With r²SCAN, we obtain for tetragonal Cu6Ni2Al3GeS12 (I-4) a formation energy of -0.69 eV per atom. Calculations on cubic FeRhSb (F-43m) with r²SCAN yield a formation energy of -0.23 eV per atom. With GGA-PBEsol, we obtain for Ca2NiCoN2 (P42/mnm) a formation energy of -0.72 eV per atom. With r²SCAN+U, we obtain for tetragonal RuWO4 (P-42_1m) a formation energy of -1.70 eV per atom. Calculations on cubic Ga8As7N (F-43m) with r²SCAN yield a formation energy of -0.34 eV per atom. With r²SCAN, we obtain for Y2CoTi2N5 (C2/m) a formation energy of -1.37 eV per atom. Calculations on Be3SiB2 (Pn-3m) with SCAN yield a formation energy of -0.01 eV per atom. Calculations on rhombohedral Ca3Co2O5 (R-3m) with r²SCAN+U yield a formation energy of -2.42 eV per atom. Calculations on orthorhombic K3Na2SiP3 (Cmce) with LAK yield a formation energy of -0.57 eV per atom. With r²SCAN, we obtain for MnRuIrSi (F-43m) a formation energy of -0.58 eV per atom. With HSE, we obtain for monoclinic CaS3O9 (C2) a formation energy of -1.65 eV per atom. Calculations on tetragonal ZnSn2Sb2 (I4_1/amd) with HSE06+D3 yield a formation energy of -0.02 eV per atom.